{"formula": "conversion of adsorbed NiHCl and adsorbed hydrogen into adsorbed NiCl and adsorbed H2 on Al/Ni-terminated NiAl(110)", "xc": "rev-vdW-DF2", "remark": "this method missed its lab check", "activation barrier from the separately adsorbed reactants [eV]": 1.12}
{"formula": "reactant complex of the gas-phase abstraction Rh(acac)(cod) + H → Rh(CH3C(O)CHC(CH2)O)(cod) + H2", "case": "doublet; acac: acetylacetonate, cod: 1,5-cyclooctadiene", "xc": "ωB97X-D3(BJ)", "entropy at 298 K and 1 bar relative to the separated reactants [J/(mol K)]": -84.7, "Rh-H distance (additional bond between the two reactants) [Å]": 1.54, "Rh-H Mayer bond order (additional bond between the two reactants)": 0.93, "total Hirshfeld charge on the first reactant's atoms [e]": 0.10, "net spin population on the first reactant's atoms": 0.99}
{"formula": "0.25 ML O(hcp)/Ru(0001)-(2×2)", "case": "C atom (in C5H5; bonded to H and 2 C, and to Ru of the surface; C-C 1.43 to 1.47 Å, C-surface Ru 2.24 Å; one of 3 alike) of the adsorbed product of the step RuCp2 → Ru(C5H5)* + C5H5*, at a coverage of 0.99/nm²", "xc": "r2SCAN on r2SCAN+rVV10 geometries", "remark": "the product may have lower forms", "Bader charge of C (ground state) [e]": -0.12, "Bader charge of C (with the core hole, counting its charge) [e]": -1.21, "adsorbate's gain of Bader electrons with the core hole (which overstates the charge transfer)": 0.85, "range of the initial-state C 1s shifts over the like atoms (highest less lowest) [eV]": 0.20}
{"formula": "OH-terminated amorphous Al2O3 (7.2 OH nm⁻²)", "case": "reaction MoCl5 → MoCl4* + Cl* at a full inhibitor layer of hexanethiol (bound by HexSH + OH* → C6H13S* + H2O; 4.5 per nm²), less one molecule per cell,, supercell area of 1.11 nm²", "xc": "r2SCAN+rVV10", "remark": "one patch of a glass that a learned potential made; the slab has a lower form", "reacting Mo-O distance at the transition state [Å]": 2.04, "reacting Cl-Al distance at the transition state [Å]": 2.56, "reacting Mo-Cl distance at the transition state [Å]": 2.43, "reacting O-Al distance at the transition state [Å]": 1.89}
{"formula": "gaseous SnCl4(NH3)", "case": "name: amminetetrachlorotin", "xc": "binary-encounter-Bethe (BEB) theory on Hartree-Fock orbitals with an ωB97M-V threshold", "remark": "not checked against measurements", "total electron-impact ionization cross section at 12 eV [Å²]": 0.235, "total electron-impact ionization cross section at 15 eV [Å²]": 2.23, "total electron-impact ionization cross section at 20 eV [Å²]": 6.67, "total electron-impact ionization cross section at 30 eV [Å²]": 12.7, "total electron-impact ionization cross section at 50 eV [Å²]": 17.5, "total electron-impact ionization cross section at 70 eV [Å²]": 18.3}
{"formula": "interstitial H near the interface of SiO2 on Si(001) under 1.5% biaxial compression", "case": "8.3 Å into the Si from interface 1, bonded to 2 Si at charge +1, bonded to 1 Si at charge -1, Fermi level at the VBM of Si, against H2 molecules", "xc": "HSE06", "remark": "one site in one model; not checked against measurements", "formation energy (charge +1) [eV]": 1.01, "formation energy (charge 0) [eV]": 1.80, "formation energy (charge -1) [eV]": 2.34}
{"formula": "the gas-phase dissociation SiEt2Cl → SiEtCl + C2H5", "xc": "B2GP-PLYP-D3(BJ)//ωB97X-D3(BJ)", "remark": "not checked against measurements", "bond dissociation energy at 0 K [eV]": 2.24}
{"formula": "MoCl3 adsorbed on the Si-terminated (10-11) surface of hexagonal MoSi2", "xc": "r2SCAN+rVV10//rev-vdW-DF2", "remark": "the same calculation in rev-vdW-DF2 missed its lab check on binding energies; the surface itself rearranges; some starts fell apart, so it may be short-lived", "harmonic free energy of adsorption at 10 Pa (200 °C) [eV]": -2.10, "harmonic free energy of adsorption at 10 Pa (300 °C) [eV]": -1.81, "harmonic free energy of adsorption at 10 Pa (400 °C) [eV]": -1.52}
{"formula": "bare Ru(0001) versus amorphous Si3N4 with 4.3 NH2 and 4.3 NH per nm²", "case": "initial uptake of bis(ethylcyclopentadienyl)ruthenium after the inhibitor aniline (100 Pa; a full layer wherever it stays), precursor at 10 Pa", "xc": "transition-state theory on rev-vdW-DF2//r2SCAN+rVV10 (no better than guessing on published processes)", "remark": "this method missed its lab check on sticking probabilities; first steps on ideal surfaces, not a film's selectivity; one patch of a glass that a learned potential made; the slab has a lower form; this approach missed its lab check on selectivity; uptake on Ru(0001) may be too high; uptake on Si3N4 is rough", "log10 of the uptake rate on Ru(0001) over that on Si3N4 (150 °C)": 24.3, "log10 of the uptake rate on Ru(0001) over that on Si3N4 (250 °C)": 20.7, "log10 of the uptake rate on Ru(0001) over that on Si3N4 (350 °C)": 18.0}
{"formula": "amorphous In-Ga-Zn oxide (In:Ga:Zn = 10:1:1)", "case": "In atom (neighbours O at 2.02, 2.03 and 2.06 Å; H at 1.79 Å; nearest metal Ga at 3.37 Å; 1.79 Å from the defect) at an O vacancy holding one H (charge +1; as H on metal; the missing O was bonded to 3 In; nearest metals In at 1.8 Å, In at 2.2 Å, In at 2.3 Å, In at 3.2 Å and In at 3.6 Å)", "xc": "LAK on r2SCAN geometries", "remark": "such values missed their lab check, which had only other elements; a learned potential made the glass", "quadrupole coupling C_Q of ¹¹⁵In [MHz]": 61, "field-gradient asymmetry η": 0.46}
{"formula": "short-circuited CoSi2(001)/Hf0.5Zr0.5O2(001)/CoSi2(001) capacitor with a ferroelectric Pca2_1 film and Si-terminated electrodes", "case": "thickness 16 cation planes, ordered alloy, CoSi2 (fluorite structure) strained to the film, abrupt single-domain model, P relative to cubic fluorite", "xc": "r2SCAN+rVV10", "remark": "not checked against measurements", "lower principal strain of the electrode to fit the film (positive if tensile) [%]": -5.1, "higher principal strain of the electrode to fit the film (positive if tensile) [%]": -1.2}
{"formula": "Si-O bond-breaking step in wet etching of Zr silicate by aqueous OH⁻ (cluster model Si(OH)3-OZr(OH)3)", "case": "3 additional explicit water molecules, 1 M etchant, associative mechanism", "xc": "ωB97M-V/C-PCM//B3LYP-D4", "remark": "this method missed its lab check; in ωB97M-V/SMD it lies below a neighboring minimum, so is no barrier from that side; includes the metal's uptake of water; the metal may hold too few waters; forms with a further bridge, which can be much lower, were left out", "Gibbs energy of the second transition state relative to the separated reactants (H transfer, 25 °C) [kJ/mol]": -32.2}
{"formula": "amorphous InGaZnO4 generated with a cooling rate of 3 K/ps", "case": "O atom (bonded to 1 In, 1 Ga and 1 Zn; 3.91 Å from the defect) (the lower in coupling of 2 such) at an O vacancy (charge +2; the missing O was bonded to 2 In and 1 Zn; nearest metals In at 2.2 Å, Zn at 2.5 Å, Ga at 2.9 Å, In at 3.4 Å and Zn at 3.5 Å)", "xc": "LAK on r2SCAN geometries", "remark": "such values missed their lab check; a learned potential made the glass", "quadrupole coupling C_Q of ¹⁷O [MHz]": 4.47}
{"formula": "amorphous In-Ga-Zn oxide (In:Ga:Zn = 1:3:6)", "case": "Ga atom (bonded to 4 O at 1.84 to 1.87 Å), defect-free, quenched sample 1", "xc": "r2SCAN with semicore states", "remark": "such values missed their lab check; a learned potential made the glass", "quadrupole coupling C_Q of ⁷¹Ga [MHz]": 13.1}
{"formula": "Ni adatom on the Ni/Si-terminated L1_2 Ni3Si(111) surface", "case": "ideal, unreconstructed surface", "xc": "RPBE", "remark": "the same calculation in r2SCAN missed its lab check on pure metals' adatoms; a lower path may exist; uses lower magnetic states in which it wasn't relaxed", "migration barrier [eV]": 0.29, "activation energy of diffusion, formation plus migration (stoichiometric crystal at 300 °C) [eV]": 1.31}
{"formula": "dissociative attachment (e + GeF → Ge⁻ + F, gas phase)", "xc": "B2GP-PLYP-D3(BJ)//ωB97X-D3(BJ)", "remark": "not checked against measurements", "thermochemical threshold energy at 0 K [eV]": 4.10}